First-principles data

[MACE-MPA-0+D3(BJ) (machine-learned potential)] LaSnAlTiO6 in F-43m, +1% uniaxial strain along [111]: volume per atom = 11.5 Å3/atom
[PBE] BN, sheet (remark: without LO-TO splitting): highest Γ-point phonon frequency = 1345 1/cm